Calculated properties

Calculations on a (10-11)-oriented hexagonal AlC2Fe2Nb surface in P6_3/mmc (no spin) with PBEsol yield a surface energy γ of 2.30 J m-2.